MgNiGe2O6 (space group P21/c)
functional: HSE06 hybrid DFT
computed minimum direct band gap: 4.20 eV